First-principles data

Q: What does r²SCAN give for the 119Sn Mössbauer spectrum of SnPtZr in #186?
A: The Sn isomer shift relative to CaSnO₃ or SnO₂ is 1.45 mm/s, the quadrupole splitting (QS) at the Sn site is -0.76 mm/s, the principal EFG component V_zz at the Sn site is 9.14 ×10²¹ V/m² and the η of the EFG at Sn is 0.00.

Q: What does r²SCAN give for Ir₉Y₂Sr in #166?
A: The average interband ε₂ between 800 and 2500 nm is 56.

Q: What does r²SCAN+rVV10 give for CoNi₅Se₁₂ in #12?
A: The formation energy per atom is -0.34 eV per atom.

Task: estimate the r²SCAN result for PdCdCsF₅ in #74.
Answer: nearest-neighbour bond length d(Pd–F) 1.97 Å, nearest-neighbour bond length d(Cd–F) 2.21 Å and nearest-neighbour bond length d(Cs–F) 3.05 Å